With r2SCAN on HSE06 geometries, we obtain for a B_i center in monoclinic hafnium dioxide (charge +2, spin 1/2, about C1 symmetry, nucleus: Hf with 7 O at 2.05 to 2.27 Å, 2.91 Å from the atom with the most spin) (remark: this charge is never the stable one) a net spin on the atom (in its Voronoi cell) of 0.096 electrons.
Calculations on the F_i–F_i center in α-quartz silicon dioxide (charge -1, spin 1/2, about C1 symmetry, nucleus: Si with 4 O at 1.60 to 1.63 Å, 3.44 Å from the atom with the most spin) with HSE06 hybrid DFT (remark: this charge is never the stable one; HSE06, which gave the structure, may spread the hole too far) yield a net spin on the atom (in its Voronoi cell) of 0.003 electrons, a net s spin on the atom (in its PAW sphere) of -0.002 electrons, a net p spin on the atom (in its PAW sphere) of -0.002 electrons and a net d spin on the atom (in its PAW sphere) of 0.003 electrons.
Calculations on the Va_Si–Va_Si center in diamond cubic elemental silicon (charge +1, spin 1/2, about C2h symmetry, nucleus: Si with 4 Si at 2.35 to 2.37 Å, 5.91 Å from the atom with the most spin, mean of 4 alike) with HSE06 hybrid DFT (remark: the ground state is unsure; not the lowest state that a search found) yield a net spin on the atom (in its Voronoi cell) of 0.009 electrons, a net s spin on the atom (in its PAW sphere) of 0.001 electrons and a net p spin on the atom (in its PAW sphere) of 0.003 electrons.
With PBEsol on HSE06 geometries, we obtain for a Cl_C center in 4H-carborundum (4H polytype, charge 0, spin 1/2, on the hexagonal site of C, about Cs symmetry, nucleus: Si with 4 C at 1.89 to 1.90 Å and 1 Si at 2.64 Å, 2.64 Å from the atom with the most spin) a net spin on the atom (in its Voronoi cell) of 0.052 electrons.
Calculations on a Va_Al center in corundum (aluminium oxide) (charge -1, spin 1, about C1 symmetry, nucleus: O with 3 Al at 1.77 to 1.84 Å, 3.12 Å from the atom with the most spin) with r2SCAN on HSE06 geometries yield a net spin on the atom (in its Voronoi cell) of 0.107 electrons.
With r2SCAN on HSE06 geometries, we obtain for a La_Zr center in hafnium zirconate (HfZrO4) (#7) (polar orthorhombic phase, Hf and Zr in alternate (001) planes, charge +1, spin 1, about C1 symmetry, nucleus: Hf with 7 O at 2.02 to 2.27 Å, 7.73 Å from the atom with the most spin) (remark: a lower, rearranged state exists; the defect's images may have set the spin's place) a net spin on the atom (in its Voronoi cell) of 0.007 electrons.
With PBEsol on HSE06 geometries, we obtain for the P_Si–Va_N center in β-trisilicon tetranitride (charge +1, spin 1/2, on the N site with 3 Si at a mean 1.74 Å, about C1 symmetry, nucleus: Si with 4 N at 1.73 Å, 5.89 Å from the atom with the most spin) (remark: this charge is never the stable one) a net spin on the atom (in its Voronoi cell) of 0.008 electrons.
Calculations on a P_Si center in disilicon dinitride oxide (Si2N2O) (#36) (charge 0, spin 1/2, about C1 symmetry, nucleus: Si with 1 O at 1.65 Å and 3 N at 1.72 to 1.73 Å, 3.02 Å from the atom with the most spin) with PBEsol on HSE06 geometries (remark: this charge is never the stable one) yield a net spin on the atom (in its Voronoi cell) of 0.007 electrons.